{"formula": "C28H32N2O4S4", "sg": "P-1", "xc": "r2SCAN+rVV10", "hole mass (at 5° from a) [m_e]": 7.3}
{"formula": "BaLaAuTe2S", "sg": "Cmcm", "xc": "r2SCAN+rVV10", "hole mass (along a) [m_e]": 0.29, "hole mass (along b) [m_e]": 0.56, "hole mass (along c) [m_e]": 2.0}
{"formula": "Ba2AgCo3F12", "sg": "C2/m", "xc": "r2SCAN+U", "hole mass (at 24° from the normal to the ab plane) [m_e]": 17, "hole mass (along b) [m_e]": 39}
{"formula": "Cs3Ca2NpS6", "sg": "C2/m", "xc": "r2SCAN+rVV10", "hole mass (at 8° from [101]) [m_e]": 4.5, "hole mass (along b) [m_e]": 12, "hole mass (at 18° from [10−1]) [m_e]": 13}
{"formula": "CaSO3", "sg": "Ama2", "xc": "DFT-r2SCAN", "hole mass (along b) [m_e]": 1.3, "hole mass (along c) [m_e]": 3.2}
{"formula": "LiNpSeS", "sg": "R3m", "xc": "DFT-r2SCAN", "hole mass (in the ab plane) [m_e]": 0.68, "hole mass (along c) [m_e]": 2.5}
{"formula": "NaErP2S6", "sg": "P-1", "xc": "DFT-r2SCAN", "hole mass (at 6° from [11−1]) [m_e]": 1.1, "hole mass (at 15° from [111]) [m_e]": 2.4, "hole mass (at 14° from [1−10]) [m_e]": 8.5}
{"formula": "C4H7AgN2O3", "sg": "C2221", "xc": "r2SCAN+rVV10", "hole mass (along a) [m_e]": 1.2, "hole mass (along b) [m_e]": 12}
{"formula": "NaInSnS4", "sg": "I-4", "xc": "r2SCAN+rVV10", "hole mass (in the ab plane) [m_e]": 2.4, "hole mass (along c) [m_e]": 1.2}
{"formula": "C15H13FO3S", "sg": "P-1", "xc": "r2SCAN+rVV10", "hole mass (at 8° from the normal to the bc plane) [m_e]": 23, "hole mass (at 9° from b) [m_e]": 37}
{"formula": "GeIBr", "sg": "P3m1", "xc": "r2SCAN+rVV10", "hole mass (in the ab plane) [m_e]": 1.2, "hole mass (along c) [m_e]": 1.3}
{"formula": "TlTiVO6", "sg": "P4_2nm", "xc": "DFT-r2SCAN", "hole mass (in the ab plane) [m_e]": 1.8, "hole mass (along c) [m_e]": 2.5}